Simulation summary

trigonal BiSb5Se6 (P3m1, #156) was studied in MACE-MPA-0+D3(BJ) (machine-learned potential) (remark: without LO-TO splitting), where its highest zone-center phonon equals 193 cm⁻¹.
Within PET-OMat-S (machine-learned potential), C11b Hf2Cu (fixed Hf2Pd cell) (remark: without LO-TO splitting) is found to have a highest zone-center phonon of 148 cm⁻¹.
Within revPBE, a sheet of WS2 (tungsten disulphide) (remark: without LO-TO splitting) is found to have a highest zone-center phonon of 419 cm⁻¹.
tetragonal ordered Ba0.5Ca0.5TiO3 (P4/mmm, #123) was studied in PET-MAD-S 1.6+D3(BJ) (machine-learned potential) (remark: without LO-TO splitting), where its highest zone-center phonon equals 780 cm⁻¹.
cubic ordered Cd0.75Zn0.25Te (P-43m, #215) was studied in PBE (remark: without LO-TO splitting), where its highest zone-center phonon equals 152 cm⁻¹.
HgSrN (P42/mmc) was studied in PBEsol (remark: without LO-TO splitting), where its highest zone-center phonon equals 546 cm⁻¹.
rhombohedral InAlSe3 (indium aluminum selenide) (R-3c, #167) was studied in MACE-MPA-0 (machine-learned potential) (remark: without LO-TO splitting), where its highest zone-center phonon equals 259 cm⁻¹.
cubic intermetallic WNi2Al (Fm-3m, #225) was studied in EAM (force field) (remark: without LO-TO splitting), where its highest zone-center phonon equals 284 cm⁻¹.